r²SCAN predicts that CsRbIn2Br6 in Cm, No. 8 has a mean distance from Cs to its 8 nearest neighbours of 3.768 Å and a mean distance from Rb to its 8 nearest neighbours of 3.665 Å.